DFT results

| Formula | Space group | Method | Calculated least direct gap [eV] |
|---|---|---|---|
| CrO | Cccm | DFT-HSE06 | 2.84 |